1. ordered Ga₀.₇₅Al₀.₂₅Sb (space group #160), +1% uniaxial strain along [0001]: RPBE average volume per atom 31.6 Å3/atom
2. Ag₆GaSb (space group #25): DFT (r2SCAN) average DOS within approximately ±0.2 eV of the Fermi level 0.248 states/eV per atom
3. HfMoN2 (space group P-6m2): DFT (PBEsol) average DOS within approximately ±0.2 eV of the Fermi level 0.426 states/eV per atom, average electron speed at the Fermi level 4.890 10⁵ m/s
4. Sc₂Se₂Te (space group #166): rev-vdW-DF2 direction-averaged hole mass mh (harmonic mean) 0.256 mₑ
5. Sc2InGaO6 (space group P-6m2): mBJ computed band gap Eg 4.32 eV
6. SnMgO2, sheet: PBE+D3 (remark: doubtful) ionization potential 3.57 eV
7. TiVSi₂ (space group #65), at 12 GPa: DFT (PBE) DOS at the Fermi level 0.633 states/eV per atom, average electron speed at the Fermi level 3.293 10⁵ m/s
8. InAl2P2As (space group I-4m2): PET-OMat-S (machine-learned potential) formation energy from the elements -0.44 eV/atom